Task: estimate the r2SCAN on a learned potential's paths result for migration of the oxygen vacancy in Cu2CaO4 (space group I41/a, tetragonal) (ion charge: -2, path: the easiest that leads in all three directions).
Answer: migration barrier E_m for 3D percolation 1.43 eV

Q: What does r2SCAN on a learned potential's paths give for B migration by the vacancy mechanism in RuB (space group P-6m2) (path: the easiest that leads in all three directions)?
A: The migration barrier E_m for 3D percolation is 3.82 eV.

Q: What does r2SCAN on a learned potential's paths give for O migration by the vacancy mechanism in SrRu2O6 (space group P-31m) (charge: -2, path: the easiest that leads in all three directions)?
A: The migration barrier E_m for 3D percolation is 2.33 eV.

Q: What does r2SCAN on a learned potential's paths give for migration of the oxygen vacancy in hexagonal perovskite Ta4Ba5O15 (ion charge: -2, path: the easiest that leads in all three directions)?
A: The migration barrier E_m for 3D percolation is 2.16 eV.